Within HSE06 (relaxed in HSE06), O-site N in amorphous Ga-Zn mixed oxide ([Ga]:[Zn] = 5:1) (at an O site originally bonded to Ga at 1.81 Å, Ga at 1.92 Å, Zn at 2.02 Å) (remark: a learned potential made the glass; not checked against measurements, and a related check on crystals missed; the RPA puts such levels lower in energy; one site in one model) is found to have a (+1/-1) charge transition level below the CBM of 1.55 eV.
The reaction Si-O + CH3OH → Si-OCH3 + H-O of one molecule with one Si-O bond in amorphous porous organosilicate (SiCOH) with a 2:3 molar ratio of methyl groups to silicon (Si₂₇C₁₈O₄₅H₅₄ structural model) (at one 1.62 Å bond picked as typical, with the attacked Si bonded to 3 O and 1 C, and the leaving O to 2 Si at an angle of 139° to the bond) was studied in r2SCAN on r2SCAN+rVV10 geometries (remark: the same calculation in r2SCAN+rVV10 missed its lab check on reaction energies; the glass is a bond-switching model), where its E(product) − E(empty glass) − E(free molecule) equals 0.28 eV.
the reaction Ru(EtCp)(dmpd)* → Ru(cyclo[C(CH2CH3)CCHCHCH])(dmpd)* + H* on Ru(10-15) precovered with 11.8 H per nm² (1.69 nm² cell, dmpd: 2,4-dimethylpentadienyl) was studied in harmonic transition-state theory on r2SCAN+rVV10//rev-vdW-DF2 (remark: the same calculation in rev-vdW-DF2 missed its lab check on clean surfaces' barriers; the barrier may be far too high, as the path may not begin at the reactant's lowest pose; may be too fast, as any rise to the separated fragments isn't counted), where its lg(k_fwd/s⁻¹) at 200 °C equals 4.5, its lg(k_fwd/s⁻¹) at 300 °C equals 6.0, its lg(k_fwd/s⁻¹) at 400 °C equals 7.1 and its log10 of the reactive sticking coefficient at 300 °C, neglecting site blocking by the layer equals 0.0.
Within HSE06, a Ga dangling bond (backed by three N) with added F near the interface of HfO2 on GaN(0001) (0.7 Å into the GaN from interface 1, the Ga face, (0001), of GaN against HfO2) (remark: one site in one model; the site was built around H, so may be tight; a lower structure may be missing; the passivant also bonds to other atoms; not checked against measurements) is found to have an energy gain on capture of a free F atom (positive if bound) without change of the charge state 0 of 5.77 eV, an E_bind(F) (relative to the isolated atom, ε_F at the VBM of GaN, positive if exothermic) of 2.89 eV, an energy cost of removing the bound F as a free atom with E_F at mid-gap of GaN of 4.49 eV and an E_bind(F) (isolated-atom reference, exothermic positive, E_F = E_CBM of GaN) of 5.77 eV.
A pair made of a Ge-on-In substitution and a Mg-on-In substitution in cubic In₂O₃ (charge +1, spin 1/2, on the In site with 6 O at a mean 2.18 Å and the In site with 6 O at a mean 2.19 Å, about C1 symmetry, nucleus: In with 6 O at 2.14 to 2.27 Å, 4.59 Å from the atom with the most spin) was studied in DD-PBE0 on HSE06 geometries (remark: a lower, rearranged state exists; the isotropic part lacks core polarization), where its ¹¹⁵In isotropic hyperfine constant equals -63.3 MHz and its axial hyperfine parameter b for indium-115 (with A∥ = a + 2b) equals 3.87 MHz.
A pair made of an Al-on-Si substitution and a Si antisite on the N site in β-N₄Si₃ (charge +1, spin 1/2, on the N site with 3 Si at a mean 1.73 Å, about C1 symmetry, nucleus: Si with 3 N at 1.70 to 1.73 Å and 1 Si at 2.21 Å, 2.21 Å from the atom with the most spin) was studied in DD-PBE0 on HSE06 geometries (remark: this charge is never the stable one; the isotropic part lacks core polarization), where its isotropic HFCC of ²⁹Si equals -33.0 MHz and its anisotropic ²⁹Si hyperfine constant b (A∥ = a + 2b) equals -4.50 MHz.
An ordered monolayer of the amine C8H19N (R-NH2 → RNH2*, R = octyl) on bare RuO2(110) (5.1 molecules per nm², 2 per cell) was studied in rev-vdW-DF2 (remark: not checked against measurements; r2SCAN+rVV10's magnetism here may be an artefact), where its Φ_bare equals 5.70 eV.
Within one-shot HSE06 on r2SCAN+rVV10 orbitals and geometries, a free-standing (001) slab of monoclinic (P21/c) Hf₀.₅Zr₀.₅O₂ with 6 cation layers (Hf and Zr in alternate planes, 2×1 cell, bare, doped with 2 Sc for Hf and 1 O vacancy per 53 Å² cell, dopants in the second cation layer at the face with the lower vacuum level before doping) (remark: not checked against measurements) is found to have a Sc substitution energy, bixbyite-structure Sc₂O₃ consumed and monoclinic HfO₂ produced of 0.503 eV per Sc.
Within r2SCAN+rVV10, the band of the bend of OH bonded to two Zn (mixed with the Mo-O stretch of O bonded to Ga and Mo; one mode per cell) at the reacting site before the step O-H* + O-MoO2Cl* → (O)2MoO2* + HCl (earlier: MoO2Cl2 binds at O-H and loses Cl as HCl) on amorphous InGaZnO4 with 6.9 OH per nm² (1.2 nm² cell) (remark: not checked against measurements; one small patch, and a learned potential made the glass) is found to have an I_IR per cell (E ⊥ surface) of 0.0 km/mol.
A Ga atom (neighbours O at 1.83, 1.83, 1.85 and 1.95 Å; nearest metal Ga at 2.95 Å; 2.27 Å from the defect) at interstitial H (charge +1; as a hydroxyl; nearest metals Ga at 2.3 Å, Zn at 2.4 Å, Zn at 2.5 Å, Zn at 2.7 Å and Ga at 2.9 Å) in amorphous multicomponent oxide with In, Ga and Zn cations in a mole ratio of 1:3:2 was studied in LAK ΔSCF on r2SCAN geometries (remark: not checked against measurements; a learned potential made the glass; includes a lasting rearrangement of the glass; without the cell's charged background, about 0.2 eV higher per unit of positive charge), where its Ga 2p core-level binding energy shift relative to the Ga average in the defect-free film equals 0.61 eV.
Within r2SCAN+rVV10, the reaction O-Si(OMe)3* + H2O → O-Si(OH)(OMe)2* + MeOH (co-reactant's ligand exchange; following O-H* + Si(OMe)4 → O-Si(OMe)3* + MeOH; the grafted Si is bonded to one O of the surface) on non-crystalline SiO₂ with 4.1 surface OH per nm² (1.45 nm² cell) (remark: this method missed its lab check on barriers; a higher saddle may lie on the way; one patch of a glass that a learned potential made) is found to have an E_a from the adsorbed state of 0.98 eV, an apparent activation energy (TS relative to the separated reactants) of 0.46 eV and a reverse activation barrier measured from the adsorbed final state of 0.60 eV.
thermal ALD of NiSi on Ni/Si-terminated NiSi(010) (axes b < a < c) from Ni(Me-amd)2, then SiH4, then H2 (doses: 10 Pa for 2 s then 100 Pa for 10 s then 100 Pa for 10 s, with 5 s purges, Me-amd: N,N'-dimethylacetamidinate) was studied in a mean-field microkinetic model on RPBE//rev-vdW-DF2 (worse than guessing on published processes) (remark: this model missed its lab check; may include a sideways shift of the top layer, which this method favours; growth from the precursor alone may be false; the precursor already loosens a ligand as it lands; the model has no sink for the precursor's carbon, so any that stays limits growth; saturation is unsure, as dense layers rebuild the surface; unlimited, CVD-like growth from an endless supply of gas, off the film's composition, with solid C favoured), where its net Ni deposition per ALD cycle at 200 °C equals 1.1 atoms/nm² and its net Si deposition per ALD cycle at 200 °C equals 2.2 atoms/nm².